MgZn2-type ScRu$_2$, r²SCAN geometry by PBEsol + Boltzmann transport with a constant mean free path (remark: not checked against measurements) → transverse orbital magnetoresistance Δρ/ρ at Bλ = 100 T nm (averaged over three axes) 2.0 %, transverse orbital magnetoresistance Δρ/ρ at Bλ = 1000 T nm (averaged over three axes) 51 %, longitudinal orbital MR ratio [ρ(B) − ρ(0)]/ρ(0) at Bℓ = 100 T nm, three-axis mean 0.91 %, longitudinal orbital MR ratio [ρ(B) − ρ(0)]/ρ(0) at Bℓ = 1000 T nm, three-axis mean 17 %
Ca2 Pd3 Sb4 (space group I4/mmm, #139), r²SCAN geometry by r²SCAN + spin-orbit coupling + Boltzmann transport with a constant mean free path (remark: not checked against measurements) → transverse orbital magnetoresistance Δρ/ρ at Bλ = 100 T nm (averaged over three axes) 3.7 %, transverse orbital magnetoresistance Δρ/ρ at Bλ = 1000 T nm (averaged over three axes) 81 %, longitudinal orbital MR ratio [ρ(B) − ρ(0)]/ρ(0) at Bℓ = 100 T nm, three-axis mean 1.2 %, longitudinal orbital MR ratio [ρ(B) − ρ(0)]/ρ(0) at Bℓ = 1000 T nm, three-axis mean 15 %
Au2 Nb1 (space group P6/mmm, #191), r²SCAN geometry by r²SCAN + spin-orbit coupling + Boltzmann transport with a constant mean free path (remark: not checked against measurements; the lattice has imaginary phonons at 295 K in one or more functionals) → transverse orbital magnetoresistance Δρ/ρ at Bλ = 100 T nm (averaged over three axes) 0.62 %, transverse orbital magnetoresistance Δρ/ρ at Bλ = 1000 T nm (averaged over three axes) 28 %, longitudinal orbital MR ratio [ρ(B) − ρ(0)]/ρ(0) at Bℓ = 100 T nm, three-axis mean 0.086 %, longitudinal orbital MR ratio [ρ(B) − ρ(0)]/ρ(0) at Bℓ = 1000 T nm, three-axis mean 1.9 %
Al3 C5 Zr3 (space group P6$_3$/mmc, #194), r²SCAN geometry by r²SCAN + spin-orbit coupling + Boltzmann transport with a constant mean free path (remark: not checked against measurements) → transverse orbital magnetoresistance Δρ/ρ at Bλ = 100 T nm (averaged over three axes) 6.2 %, transverse orbital magnetoresistance Δρ/ρ at Bλ = 1000 T nm (averaged over three axes) 140 %, longitudinal orbital MR ratio [ρ(B) − ρ(0)]/ρ(0) at Bℓ = 100 T nm, three-axis mean 0.024 %, longitudinal orbital MR ratio [ρ(B) − ρ(0)]/ρ(0) at Bℓ = 1000 T nm, three-axis mean 0.83 %
Hg (space group R-3m), r2SCAN structure by PBEsol + Boltzmann transport with a constant mean free path (remark: not checked against measurements; the lattice has imaginary phonons at 295 K in one or more functionals) → transverse orbital magnetoresistance Δρ/ρ at Bλ = 100 T nm (averaged over three axes) 0.40 %, transverse orbital magnetoresistance Δρ/ρ at Bλ = 1000 T nm (averaged over three axes) 20 %, longitudinal orbital MR ratio [ρ(B) − ρ(0)]/ρ(0) at Bℓ = 100 T nm, three-axis mean 0.30 %, longitudinal orbital MR ratio [ρ(B) − ρ(0)]/ρ(0) at Bℓ = 1000 T nm, three-axis mean 16 %
La1 Pd1 Sn2 (space group Cmcm, #63), geometry optimized at the r²SCAN level, axis convention a < c < b by PBEsol + Boltzmann transport with a constant mean free path (remark: not checked against measurements) → transverse orbital magnetoresistance Δρ/ρ at Bλ = 100 T nm (averaged over three axes) 2.7 %, transverse orbital magnetoresistance Δρ/ρ at Bλ = 1000 T nm (averaged over three axes) 63 %, longitudinal orbital MR ratio [ρ(B) − ρ(0)]/ρ(0) at Bℓ = 100 T nm, three-axis mean 1.2 %, longitudinal orbital MR ratio [ρ(B) − ρ(0)]/ρ(0) at Bℓ = 1000 T nm, three-axis mean 22 %
Nb7Ru6B8 (space group P6/m), r2SCAN structure by r²SCAN + Boltzmann transport with a constant mean free path (remark: not checked against measurements) → transverse orbital magnetoresistance Δρ/ρ at Bλ = 100 T nm (averaged over three axes) 3.4 %, transverse orbital magnetoresistance Δρ/ρ at Bλ = 1000 T nm (averaged over three axes) 94 %, longitudinal orbital MR ratio [ρ(B) − ρ(0)]/ρ(0) at Bℓ = 100 T nm, three-axis mean 1.5 %, longitudinal orbital MR ratio [ρ(B) − ρ(0)]/ρ(0) at Bℓ = 1000 T nm, three-axis mean 29 %
Ba3Rh4Ge16 (space group I4/mmm), r2SCAN structure by HSE06 + Boltzmann transport with a constant mean free path (remark: not checked against measurements) → transverse orbital magnetoresistance Δρ/ρ at Bλ = 100 T nm (averaged over three axes) 7.7 %, transverse orbital magnetoresistance Δρ/ρ at Bλ = 1000 T nm (averaged over three axes) 150 %, longitudinal orbital MR ratio [ρ(B) − ρ(0)]/ρ(0) at Bℓ = 100 T nm, three-axis mean 3.1 %, longitudinal orbital MR ratio [ρ(B) − ρ(0)]/ρ(0) at Bℓ = 1000 T nm, three-axis mean 36 %
B2 HfRu (space group Pm-3m, #221), r²SCAN geometry by HSE06 + Boltzmann transport with a constant mean free path (remark: not checked against measurements) → transverse orbital magnetoresistance Δρ/ρ at Bλ = 100 T nm (averaged over three axes) 0.98 %, transverse orbital magnetoresistance Δρ/ρ at Bλ = 1000 T nm (averaged over three axes) 50 %, longitudinal orbital MR ratio [ρ(B) − ρ(0)]/ρ(0) at Bℓ = 100 T nm, three-axis mean 0.055 %, longitudinal orbital MR ratio [ρ(B) − ρ(0)]/ρ(0) at Bℓ = 1000 T nm, three-axis mean 0.85 %
D0a TaNi$_3$, geometry optimized at the r²SCAN level, axis convention a < c < b by PBEsol + Boltzmann transport with a constant mean free path (remark: not checked against measurements) → transverse orbital magnetoresistance Δρ/ρ at Bλ = 100 T nm (averaged over three axes) 1.0 %, transverse orbital magnetoresistance Δρ/ρ at Bλ = 1000 T nm (averaged over three axes) 31 %, longitudinal orbital MR ratio [ρ(B) − ρ(0)]/ρ(0) at Bℓ = 100 T nm, three-axis mean 0.47 %, longitudinal orbital MR ratio [ρ(B) − ρ(0)]/ρ(0) at Bℓ = 1000 T nm, three-axis mean 9.7 %
antiperovskite Sc$_3$InN, r²SCAN geometry by PBEsol + Boltzmann transport with a constant mean free path (remark: not checked against measurements) → transverse orbital magnetoresistance Δρ/ρ at Bλ = 100 T nm (averaged over three axes) 0.15 %, transverse orbital magnetoresistance Δρ/ρ at Bλ = 1000 T nm (averaged over three axes) 9.1 %, longitudinal orbital MR ratio [ρ(B) − ρ(0)]/ρ(0) at Bℓ = 100 T nm, three-axis mean 0.018 %, longitudinal orbital MR ratio [ρ(B) − ρ(0)]/ρ(0) at Bℓ = 1000 T nm, three-axis mean 0.67 %
N1 Re2 (space group P6$_3$/mmc, #194), r²SCAN geometry by r²SCAN + spin-orbit coupling + Boltzmann transport with a constant mean free path (remark: not checked against measurements) → transverse orbital magnetoresistance Δρ/ρ at Bλ = 100 T nm (averaged over three axes) 1.3 %, transverse orbital magnetoresistance Δρ/ρ at Bλ = 1000 T nm (averaged over three axes) 34 %, longitudinal orbital MR ratio [ρ(B) − ρ(0)]/ρ(0) at Bℓ = 100 T nm, three-axis mean 0.15 %, longitudinal orbital MR ratio [ρ(B) − ρ(0)]/ρ(0) at Bℓ = 1000 T nm, three-axis mean 2.1 %